DFT results

When O vacancy with added S near the amorphous Al₂O₃/amorphous InGa₃Zn₂O₈ interface (0.7 Å into the amorphous Al2O3 from interface 1) is calculated with TASK (remark: one site in one model; includes a wider rearrangement of the stack; an unsure charge correction; its depth differs with its charge; the same calculation in HSE06 missed its lab check), the defect level (+2/0) above EV of a-InGa₃Zn₂O₈ is 1.52 eV.
When interstitial H near the interface of amorphous HfO2 on amorphous InGa3Zn2O8 (4.9 Å into the amorphous InGa3Zn2O8 from interface 1, bonded to 1 O at charge +1, bonded to 1 Ga + 1 Zn at charge -1) is calculated with TASK (remark: one site in one model; one charge is only metastable; the glass itself may hold the carrier; its depth differs with its charge; the same calculation in HSE06 missed its lab check), the defect level (+1/-1) above EV of a-InGa₃Zn₂O₈ is 2.90 eV.